DFT results

1. HfO2 in Pca21, F on O's site next to Y on Hf's site, charge +1, spin 1/2, on the O site with 3 Hf at a mean 2.10 Å, about C1 symmetry, nucleus: Hf with 7 O at 2.09 to 2.23 Å, 2.12 Å from the atom with the most spin: DD-PBE0 on HSE06 geometries (remark: the electron may be partly the host's own; the isotropic part lacks core polarization) isotropic component of the ¹⁷⁷Hf hyperfine tensor -18.0 MHz, ¹⁷⁷Hf anisotropic hyperfine parameter b (A∥ = a + 2b) -0.61 MHz
2. theta-aluminum(III) oxide, substitutional hafnium on the aluminum site complexed with a vacant aluminum site, charge 0, spin 1, on the Al site with 4 O at a mean 1.77 Å and the Al site with 4 O at a mean 1.77 Å, about Cs symmetry, nucleus: Hf with 6 O at 1.83 to 2.28 Å, part of the defect, 3.36 Å from the atom with the most spin: r2SCAN on HSE06 geometries (remark: the ground state is unsure; the isotropic part lacks core polarization) isotropic component of the ¹⁷⁷Hf hyperfine tensor -0.05 MHz, ¹⁷⁷Hf anisotropic hyperfine parameter b (A∥ = a + 2b) 0.03 MHz